First-principles data

low-density amorphous InGaZnO4 (5.24 g/cm³), O atom (bonded to 2 In and 1 Ga at 1.84 to 2.14 Å), defect-free, quenched sample 1; DFT-r2SCAN (remark: such values missed their lab check; a learned potential made the glass; the sign means little, as η is near 1); quadrupole coupling C_Q of ¹⁷O 4.53 MHz; field-gradient asymmetry η 0.90